compound; symmetry; system; theory; remark; result
monoclinic Al7 B1 N8; Cm; Y_B, an ordered alloy; DFT (r2SCAN); this charge state isn't settled; "distance from the Y atom to its nearest neighbour, N (charge -2) 2.16 Å; displacement of the Y atom from the lattice site (charge -2) 0.17 Å"
reaction of the OH⁻ anion with GaF2(H2O)–OGa(OH)2(H2O) (model compound for Ga2O3) that cleaves the Ga–O linkage in water; -; 3 further explicit waters, etchant at 1 mol/L, hydrolysis; B3LYP-D4/C-PCM; "this method missed its lab check; the metal has fewer neighbors than in many solids, so may react far more easily than its film; the metal may hold too few waters; ωB97M-V's barriers on metals are below measured ones; forms with a further bridge, which can be much lower, were left out"; Gibbs energy rise at 25 °C (between the two points that set ωB97M-V's barrier) 24.6 kJ/mol
gaseous (SiCl3)2O; -; name: hexachlorodisiloxane; binary-encounter-Bethe (BEB) theory on Hartree-Fock orbitals with an ωB97M-V threshold; -; peak total electron-impact ionization cross section 22.7 Å²
wurtzite ZnO; P63mc; vacancy of Zn next to interstitial H, charge 0, spin 1/2, about C1 symmetry, nucleus: O with 4 Zn at 1.96 to 1.99 Å, 3.03 Å from the atom with the most spin; hybrid DFT (HSE06); -; "principal ¹⁷O hyperfine value (smallest in size) 2.16 MHz; principal ¹⁷O hyperfine value (middle in size) 2.24 MHz; principal ¹⁷O hyperfine value (largest in size) -14.2 MHz; core-polarization part of the isotropic ¹⁷O hyperfine coupling 4.52 MHz"
clean Ru(0001); -; "C atom (bonded to H, N and C, and to Ru of the surface; one of 2 alike) of intact adsorbed imidazole, coverage 0.99 per nm²"; PBEsol ΔSCF on r²SCAN+rVV10 geometries; not checked against measurements; core-level C 1s binding-energy shift (relative to C bonded to H, C and N in gaseous imidazole, 1.37 and 1.37 Å from its heavy neighbours, after adding the adsorbate-free surface's work function) -0.73 eV
gas-phase reaction HfCp2Me2 + H2O → HfCp2Me(OH) + CH4; -; -; transition-state theory on ωB97M-V//PBE0-D3(BJ); "not checked against measurements; the barrier from the reactants' complex may be much higher"; "log10 of the rate per molecule in s⁻¹ under 100 Pa of the co-reactant (200 °C) -3.1; log10 of the rate per molecule in s⁻¹ under 100 Pa of the co-reactant (300 °C) -2.3; log10 of the rate per molecule in s⁻¹ under 100 Pa of the co-reactant (400 °C) -1.7"
reaction RuHCl2(g) + e⁻ → RuHCl⁺(g) + Cl⁻(g) + e⁻; -; -; B2GP-PLYP-D3(BJ)//ωB97X-D3(BJ); not checked against measurements; thermochemical threshold energy at 0 K 8.77 eV
amorphous oxide with a metal composition of In:Ga:Zn = 2:1:2; -; O atom (neighbours Ga at 1.85 Å (which has 4 O), Ga at 1.92 Å (5 O), Zn at 1.99 Å (4 O)), defect-free, quenched sample 3; HSE06 ΔSCF on r²SCAN geometries; "not checked against measurements; a learned potential made the glass"; core-level O 1s binding-energy shift (relative to its element's mean in the defect-free film) 0.02 eV
monoclinic hafnium(IV) oxide; -; C_O–F_O complex, in its lowest form at each charge; DFT (r2SCAN); "the pair may not be bound; not checked against measurements"; "relaxation volume (charge +4, Fermi level at the valence band top) -0.4 Å³; relaxation volume (charge +4, Fermi level at the conduction band bottom) 3.0 Å³"
elemental silicon-I; -; C_i, neutral, 1e20 defects/cm³; HSE06 (partly with r²SCAN force constants) + T-matrix and Boltzmann transport; "the same calculation in r2SCAN missed its lab check; rough, as its electronic state depends on the k-points; rough, as an atom is too loosely held to be harmonic"; "mean phonon-defect scattering rate from the force-constant change alone (1 THz) 0.66 ns⁻¹; mean phonon-defect scattering rate from the force-constant change alone (1.5 THz) 4.6 ns⁻¹; mean phonon-defect scattering rate from the force-constant change alone (2 THz) 27 ns⁻¹; mean phonon-defect scattering rate from the force-constant change alone (3 THz) 240 ns⁻¹; mean phonon-defect scattering rate from the force-constant change alone (4 THz) 140 ns⁻¹; mean phonon-defect scattering rate from the force-constant change alone (6 THz) 86 ns⁻¹"
native oxide of Co metal (wurtzite CoO(0001) model, 5.7 bridging OH groups per nm²); -; reaction pyridine → C5H4N* + H* (by C-H scission), 1.40 nm² cell; r²SCAN+rVV10; other bonds change too; "length of the new H-O bond in the product 0.97 Å; length of the new C-Co bond in the product 1.99 Å"
pristine TiN(100); -; reaction butanal → C4H7O* + H* (by C-H scission, with the H going to the surface's N), 1.16 nm² cell; optB88-vdW//r²SCAN+rVV10; "r2SCAN+rVV10 missed its lab check on barriers; the path was followed in a higher electronic state"; "activation barrier (from the adsorbed state) 1.20 eV; transition-state energy (relative to the separated reactants) -0.19 eV"
amorphous In-Zn-O with In:Zn = 5:1; -; "In atom (bonded to 5 O; to 6 O without the defect; 2.59 Å from the defect) at an O vacancy (charge +2; the missing O was bonded to 4 In and 1 Zn; nearest metals Zn at 2.2 Å, In at 2.5 Å, In at 2.6 Å, In at 2.7 Å and In at 2.8 Å)"; DFT (r2SCAN); "such values missed their lab check, which had only other elements; a learned potential made the glass"; "quadrupole coupling C_Q of ¹¹⁵In -175 MHz; field-gradient asymmetry η 0.23"
an isolated pair of neutral K and Ir atoms; -; lowest electronic state found, relative to the separate atoms; scalar-relativistic r²SCAN; not checked against measurements; "interaction energy (0.7 Å apart) 641.1 eV; interaction energy (0.8 Å apart) 378.8 eV; interaction energy (0.9 Å apart) 227.1 eV"
(0 1 1)-oriented orthorhombic titanium monosilicide surface; Pnma; outer planes as cut: Si2/Si2/Ti2/Ti2 at depths of 0.0/0.6/1.4/2.1 Å, axes: 6.5 × 3.6 × 5.0 Å; r²SCAN+rVV10//rev-vdW-DF2; not checked against measurements; surface energy (at mid-range chemical potentials) 2.4 J/m2
3C-SiC; F-43m; interstitial Cr; DD-RSH-CAM; "a lower state may be missing; a charge may not be stable; a further charge may be stable; this method missed its lab check"; highest stable charge 3 e